Computed values

| Compound | Space group | Theory | Remark | Result |
|---|---|---|---|---|
| K2AsOF5 | I4mm | MS-PBEl | doubtful | hole effective mass (harmonic mean over directions) 5.025 m₀ |
| Ag2CdSiTe4 | I-42m | r²SCAN+SOC | - | hole effective mass (harmonic mean over directions) 0.145 m₀ |
| BiNO2F6 | Cmmm | rVV10 | doubtful | hole effective mass (harmonic mean over directions) 3.916 m₀ |
| InAlS2 | C2/c | GGA-PBEsol | - | hole effective mass (harmonic mean over directions) 0.507 m₀; Hill shear modulus 11.25 GPa; modulus of elasticity (Hill average) 29.10 GPa; Hill-averaged Poisson ratio 0.294; longitudinal sound speed in the polycrystalline material 3.241 km s⁻¹ |
| Pb5SSe2Te2 | R-3m | r²SCAN | - | hole effective mass (harmonic mean over directions) 0.157 m₀ |
| MgGeSe2 | P6_3mc | rVV10 | - | hole effective mass (harmonic mean over directions) 0.838 m₀; Hill shear modulus 7.94 GPa; modulus of elasticity (Hill average) 22.21 GPa; c11 52.54 GPa; c12 37.47 GPa |
| Zn3SeTe2 | Pmm2 | GGA-PBEsol | - | hole effective mass (harmonic mean over directions) 0.209 m₀; Hill shear modulus 25.41 GPa; modulus of elasticity (Hill average) 65.96 GPa; Hill-averaged Poisson ratio 0.298; longitudinal sound speed in the polycrystalline material 3.952 km s⁻¹ |
| CdHg2Zn3Te6 | P3m1 | r²SCAN | - | hole effective mass (harmonic mean over directions) 0.139 m₀ |
| CsNa4CuO2Se | P4/mmm | GGA-PBEsol | - | hole effective mass (harmonic mean over directions) 0.649 m₀; Hill shear modulus 12.97 GPa; modulus of elasticity (Hill average) 34.31 GPa; c11 47.20 GPa; c12 29.17 GPa |
| Rb2NbSeI2Br3 | Fmm2 | r²SCAN+D3(BJ)-ATM | doubtful | hole effective mass (harmonic mean over directions) 1.152 m₀ |
| KPbIrH6 | F-43m | TASK | doubtful | hole effective mass (harmonic mean over directions) 2.657 m₀ |
| BaLuF5 | P4/mmm | GGA-PBEsol | - | hole effective mass (harmonic mean over directions) 2.543 m₀; Hill shear modulus 50.65 GPa; modulus of elasticity (Hill average) 129.5 GPa; c11 191.4 GPa; c12 74.44 GPa |